r2SCAN+rVV10 shifted to the HSE06 gap run on K3Pu3TeS8 (R-3m) finished: lowest photon energy with direct absorption coefficient α_dir ≥ 10 μm⁻¹ = 2.67 eV
r2SCAN+U shifted to the HSE06 gap run on MgW2O6 (Pmn21) finished: lowest photon energy with direct absorption coefficient α_dir ≥ 10 μm⁻¹ = 1.48 eV